{"formula": "gaseous Ni(MeCp)F", "case": "name: fluoro(methylcyclopentadienyl)nickel", "xc": "ωB97M-V//ωB97X-D3(BJ)", "remark": "spin-contaminated", "change in the cation's energy on relaxing from the neutral's geometry [eV]": -0.25}
{"formula": "Si(100)(2×1)-H, one H atop each dimer atom", "case": "etch step (*Si)SiCl3 + Cl2(g) → *SiCl + SiCl4(g) (Cl2 breaking the last Si-Si back bond; once the site has reacted with 2 HCl), 1.18 nm² slab cell", "xc": "HSE06-D3(BJ)//r²SCAN+rVV10", "remark": "not checked against measurements; a ligand bridges two atoms, which the equation doesn't show; other bonds change too", "reaction energy (from the separated reactants to the separated products) [eV]": -0.97}
{"formula": "a-InGaZnO4 (cooling rate 270 K/ps)", "case": "In atom (bonded to 5 O; 3.65 Å from the defect) at interstitial H (charge -1; as a hydroxyl; nearest metals Ga at 2.5 Å, Zn at 2.6 Å, Ga at 2.6 Å, In at 2.8 Å and Ga at 3.0 Å)", "xc": "HSE06 on r²SCAN geometries", "remark": "such values missed their lab check, which had only other elements; a learned potential made the glass; metals trap two of the electrons, and in HSE06 such forms are almost never as stable as charge +1; includes a lasting rearrangement of the glass", "quadrupole coupling C_Q of ¹¹⁵In [MHz]": 182}
{"formula": "amorphous indium-gallium oxide (1:1 In:Ga)", "case": "Ga atom (bonded to 5 O at 1.83 to 2.12 Å), defect-free, melt-quenched sample 2", "xc": "LAK on r²SCAN geometries", "remark": "such values missed their lab check; a learned potential made the glass", "quadrupole coupling C_Q of ⁷¹Ga [MHz]": -24.5}
{"formula": "amorphous phase of In-Ga-Zn-O with 3:1:2 cation stoichiometry", "case": "Zn atom (bonded to 4 O; 3.39 Å from the defect) at an O vacancy holding two H (charge +2; as one H on metal and a hydroxyl; the missing O was bonded to 2 In and 1 Ga; nearest metals In at 2.1 Å, In at 2.4 Å, Ga at 2.4 Å, Ga at 3.2 Å and Zn at 3.5 Å)", "xc": "r²SCAN", "remark": "not checked against measurements; a learned potential made the glass; without the cell's charged background, about 0.2 eV higher per unit of positive charge; with the core hole its sign may differ", "initial-state Zn 1s binding-energy shift (relative to its element's mean in the defect-free film) [eV]": -0.13, "initial-state Zn 1s binding-energy shift (relative to the same atom without the defect) [eV]": 0.21}
{"formula": "α-cristobalite SiO2(101) with 4.9 Q³ silanols/nm²", "case": "surface Si atom (bonded to 3 O, and to C of the adsorbate; 1.4 Å below the adsorbate-free surface's top heavy atom) beside reacted CF2 (turned into CHF2O (with OH from the slab, on Si)), surface coverage 0.61 nm⁻²", "xc": "PBEsol ΔSCF on r²SCAN+rVV10 geometries", "remark": "its lab check passed, but had no case like this; other products may be lower", "core-level Si 2p3/2 binding energy (from the vacuum level of the adsorbate-free surface, calibrated to one measured line) [eV]": 108.10, "core-level Si 2p3/2 binding-energy shift (relative to the substrate's own line) [eV]": -0.30}
{"formula": "amorphous gallium-zinc oxide (1:1 Ga:Zn)", "case": "O atom (bonded to 1 Ga and 3 Zn; 2.85 Å from the defect) at interstitial H (charge -1; as a hydroxyl; nearest metals Ga at 2.3 Å, Zn at 2.5 Å, Zn at 2.8 Å, Zn at 2.9 Å and Zn at 3.0 Å)", "xc": "LAK on r²SCAN geometries", "remark": "such values missed their lab check; a learned potential made the glass; metals trap two of the electrons, and in HSE06 such forms are almost never as stable as charge +1; includes a lasting rearrangement of the glass", "quadrupole coupling C_Q of ¹⁷O [MHz]": -3.12}
{"formula": "amorphous SiO2 with an amorphous HfO2 overlayer", "case": "interstitial H (charge -1; 3.0 Å into the amorphous HfO2 from the interface; nearest its centre are H at 0.0 Å, Hf at 1.9 Å and Hf at 2.0 Å) in a stack", "xc": "PBEsol on HSE06 geometries", "remark": "atoms' shifts narrowly missed their lab check; one small model of the interface", "initial-state Hf 4f binding-energy shift caused by the defect (one atom 1.9 Å from the defect's centre) [eV]": -0.47, "initial-state Hf 4f binding-energy shift caused by the defect (one atom 2.0 Å from the defect's centre) [eV]": -0.17, "initial-state O 1s binding-energy shift caused by the defect (one atom 2.3 Å from the defect's centre, the 4th highest in value of 4 sorts there) [eV]": -0.47, "initial-state O 1s binding-energy shift caused by the defect (one atom 2.3 Å from the defect's centre, the 3rd highest in value of 4 sorts there) [eV]": -0.41, "initial-state O 1s binding-energy shift caused by the defect (one atom 2.3 Å from the defect's centre, the 2nd highest in value of 4 sorts there) [eV]": -0.32, "initial-state O 1s binding-energy shift caused by the defect (one atom 2.3 Å from the defect's centre, the highest in value of 4 sorts there) [eV]": -0.17}